Calculated properties

With r²SCAN with HSE06 band edges, we obtain for NbAu2 deposited on ZnSe (001) (remark: this method failed its lab check) an electron barrier of 1.32 eV and a hole barrier of 0.97 eV. Calculations on CoGa3 deposited on AlSb (110) with r²SCAN with HSE06 band edges (remark: this method failed its lab check) yield an electron barrier of 0.96 eV and a hole barrier of 0.61 eV. Calculations on the CuZn (110)/BaO-ended BaTiO3 (001) interface with r²SCAN+rVV10 with HSE06 band edges yield an electron barrier of 1.36 eV. Calculations on the Ni (111)/1L-α-In2Se3 (octahedral In down) junction with r²SCAN+rVV10 with HSE06 band edges (remark: the sheet didn't stay whole; this method failed a lab check: a barrier's change between two contacts, against spectra) yield an electron barrier of -0.292 eV and a hole barrier of 1.829 eV. With r²SCAN with HSE06 band edges, we obtain for Ni2Ge deposited on InAlAs2 (001) (remark: this method failed a lab check: a barrier's change between two contacts on one III–V crystal; this method failed a lab check: a barrier's change between two nitrides or other such compounds on Si or Ge) an electron barrier of 0.75 eV and a hole barrier of 0.61 eV. Calculations on wurtz-stannite Cu2CdSiS4 (110) with an orthorhombic Ni3B (001) overlayer with r²SCAN+rVV10 with HSE06 band edges (remark: this method failed a lab check: a barrier's change between two metals on one substrate) yield an electron barrier of 1.14 eV and a hole barrier of 1.22 eV. With r²SCAN with HSE06 band edges, we obtain for NiAs deposited on SiGe (110) (remark: this method failed its lab check) an electron barrier of 0.73 eV and a hole barrier of 0.31 eV. With r²SCAN with HSE06 band edges, we obtain for Pt3In deposited on AlGaAs2 (110) (remark: this method failed its lab check) an electron barrier of 0.87 eV and a hole barrier of 0.87 eV. Calculations on P42/mnm IrO2(100) on Pa-3 SrN2O6(110) with r²SCAN+rVV10 with HSE06 band edges (remark: this method failed a lab check: a barrier's change between two metals on one substrate) yield an electron barrier of 1.64 eV and a hole barrier of 4.14 eV. Calculations on Ho deposited on GaAs (001) with r²SCAN with HSE06 band edges (remark: this method failed a lab check: a barrier's change between two contacts on one III–V crystal; this method failed a lab check: a barrier's change between two nitrides or other such compounds on Si or Ge; 4f levels left out) yield an electron barrier of 0.09 eV and a hole barrier of 1.14 eV. As measured, Ho on GaAs has a Schottky barrier for electrons of 0.74 eV (film, 1e+16 carriers per cm³, MOCVD-grown GaAs, metal deposited in UHV, I-V). Calculations on Fm-3m InTe(100) on Pa-3 MgTe2(100) with r²SCAN+rVV10 with HSE06 band edges (remark: this method failed a lab check: a barrier's change between two metals on one substrate) yield an electron barrier of 0.90 eV and a hole barrier of 0.85 eV. Calculations on Fd-3m LaPt2(100) on P4/nmm SnO(001) with r²SCAN+rVV10 with HSE06 band edges (remark: this method failed a lab check: a barrier's change between two metals on one substrate) yield an electron barrier of -0.19 eV and a hole barrier of 0.43 eV. Calculations on monoclinic HfZrO4 (10-2) [ferroelectric hafnia (210)] with a hexagonal MoC (11-20) overlayer with r²SCAN+rVV10 with HSE06 band edges (remark: this method failed a lab check: a barrier's change between two metals on one substrate) yield an electron barrier of 1.80 eV and a hole barrier of 3.92 eV. With r²SCAN with HSE06 band edges, we obtain for Er deposited on 6H-SiC (0001) (remark: this method failed its lab check; 4f levels left out) an electron barrier of 1.03 eV and a hole barrier of 1.88 eV. In experiments on Er on SiC (6H), the Schottky barrier for electrons is 1.2 eV (single crystal, (0001) face, 298 K, n-type, Si-face, XPS). With r²SCAN with HSE06 band edges, we obtain for NbN on Ge(001) (remark: this method failed its lab check) an electron barrier of 0.67 eV and a hole barrier of -0.02 eV. Calculations on Tl(0001) on MgSiN2(100) (β-NaFeO2 structure) with r²SCAN+rVV10 with HSE06 band edges yield an electron barrier of 3.19 eV. With r²SCAN with HSE06 band edges, we obtain for Lu deposited on BAs (001) (remark: this method failed a lab check: a barrier's change between two contacts on one III–V crystal; this method failed a lab check: a barrier's change between two nitrides or other such compounds on Si or Ge) an electron barrier of 0.94 eV and a hole barrier of 0.82 eV. With r²SCAN with HSE06 band edges, we obtain for Be on α-Ga2O3(11-20) (remark: this method failed its lab check) an electron barrier of -0.30 eV and a hole barrier of 4.93 eV. Calculations on orthorhombic AlInN2 (100) [wurtzite (11-20)] with an orthorhombic MoP2 (010) overlayer with r²SCAN+rVV10 with HSE06 band edges (remark: this method failed a lab check: a barrier's change between two metals on one substrate) yield an electron barrier of 0.68 eV and a hole barrier of 1.83 eV. Calculations on R-3m Bi(01-12) on R-3m LiRhO2(10-14) with r²SCAN+rVV10 with HSE06 band edges (remark: this method failed a lab check: a barrier's change between two metals on one substrate) yield an electron barrier of 2.04 eV and a hole barrier of 1.34 eV. With r²SCAN+rVV10 with HSE06 band edges, we obtain for orthorhombic InBr (010) with a B2 HoRh (110) overlayer (remark: this method failed a lab check: a barrier's change between two metals on one substrate; 4f levels left out) an electron barrier of 0.09 eV and a hole barrier of 1.22 eV. Calculations on Er deposited on InAlAs2 (001) with r²SCAN with HSE06 band edges (remark: this method failed a lab check: a barrier's change between two contacts on one III–V crystal; this method failed a lab check: a barrier's change between two nitrides or other such compounds on Si or Ge; 4f levels left out) yield an electron barrier of 0.70 eV and a hole barrier of 0.66 eV. With r²SCAN with HSE06 band edges, we obtain for VSb2 deposited on AlGaN2 (0001) (remark: this method failed its lab check) an electron barrier of 1.07 eV and a hole barrier of 3.11 eV. With r²SCAN with HSE06 band edges, we obtain for TiCu on SiGe(001) (remark: this method failed its lab check) an electron barrier of 0.53 eV and a hole barrier of 0.50 eV. With r²SCAN+rVV10 with HSE06 band edges, we obtain for hexagonal SrCuAs (10-10) with a L12 HfIr3 (100) overlayer (remark: this method failed a lab check: a barrier's change between two metals on one substrate) an electron barrier of 0.63 eV and a hole barrier of -0.10 eV. With r²SCAN+rVV10 with HSE06 band edges, we obtain for triclinic HfZrO4 (001) [baddeleyite (001)] with a cubic Ni3Ge (100) overlayer (remark: this method failed a lab check: a barrier's change between two metals on one substrate) an electron barrier of 1.71 eV and a hole barrier of 3.65 eV. With r²SCAN+rVV10 with HSE06 band edges, we obtain for the VTe2/1L-α-In2Se3 (octahedral In down) junction (remark: this method failed a lab check: a barrier's change between two contacts, against spectra) an electron barrier of -0.135 eV and a hole barrier of 1.673 eV. With r²SCAN with hybrid band edges, we obtain for a-Al2Hf2O7 on SiGe (remark: a learned potential made the glass; this method failed its lab check) an electron barrier of 2.212 eV and a hole barrier of 3.549 eV. With r²SCAN with hybrid band edges, we obtain for a-Al0.6In0.4O1.29N0.14 on 4H-SiC (remark: a learned potential made the glass; this method failed a lab check: barrier for electrons) an electron barrier of -1.008 eV. Calculations on ScAu deposited on F-terminated diamond (111) with r²SCAN with HSE06 band edges (remark: this method failed its lab check) yield an electron barrier of 0.29 eV and a hole barrier of 5.01 eV. With r²SCAN+rVV10 with HSE06 band edges, we obtain for α-SrTa2O6 (100) with a tetragonal Hf5Te4 (110) overlayer (remark: this method failed a lab check: a barrier's change between two metals on one substrate) an electron barrier of 0.05 eV and a hole barrier of 4.75 eV. Calculations on Be deposited on Si (110) with r²SCAN with HSE06 band edges yield an electron barrier of 0.26 eV and a hole barrier of 0.86 eV. Experiment gives Be on Si a Schottky barrier for electrons of 0.75 eV (lightly doped n-type, diode saturation current) and a Schottky barrier for holes of 0.56 eV (p-type).